DFT results

Q: What does RPBE give for a single Mo adatom on W(110) with Sn in a quarter of its top layer (remark: not checked against measurements; the added element's arrangement is assumed)?
A: The lowest-barrier direction's hop activation energy is 1.768 eV and the surface exchange barrier is 1.841 eV.

Task: estimate the DFT (PBEsol) result for an isolated Ru adatom on a pseudomorphic Ni monolayer on Cu(100) (remark: not checked against measurements; the adatom is metastable, as it's lower once it enters or rearranges the surface; the added element's arrangement is assumed).
Answer: lowest-barrier direction's hop activation energy 1.257 eV and surface exchange barrier 0.468 eV

Q: What does r2SCAN+rVV10 give for the Cu adatom on pseudomorphic 2 ML Nb/Ta(110) (remark: not checked against measurements; the added element's arrangement is assumed)?
A: The lowest-barrier direction's hop activation energy is 0.262 eV.

Task: estimate the r2SCAN+rVV10 result for the Ru monomer on Mo(110) with a quarter of the first-layer atoms replaced by Cr (remark: not checked against measurements; the added element's arrangement is assumed).
Answer: lowest-barrier direction's hop activation energy 0.674 eV and surface exchange barrier 2.127 eV

Q: What does r2SCAN+rVV10 give for a single Cu adatom on Ru(0001) with Bi in a quarter of its top layer (remark: not checked against measurements; the slab's magnetism may be an artefact; the clean slab's structure differs between functionals; the added element's arrangement is assumed)?
A: The lowest-barrier direction's hop activation energy is 0.655 eV and the surface exchange barrier is 0.703 eV.

Task: estimate the r2SCAN+rVV10 result for a lone Ga adatom on pristine Si(100) (asymmetric dimers, p(2×2) periodicity) (remark: this method missed its lab check on barriers; may depend on the cell and k-mesh).
Answer: lowest-barrier direction's hop activation energy 0.433 eV and E$_d$ (hopping, second easiest direction) 0.525 eV

Task: estimate the DFT (PBEsol) result for the Mo adatom on pseudomorphic 2 ML Ir/Rh(111) (remark: not checked against measurements; the added element's arrangement is assumed).
Answer: lowest-barrier direction's hop activation energy 0.555 eV

Q: What does RPBE give for a single Cu adatom on Co(0001) with Pd in a quarter of its top layer (remark: not checked against measurements; the added element's arrangement is assumed)?
A: The lowest-barrier direction's hop activation energy is 0.277 eV.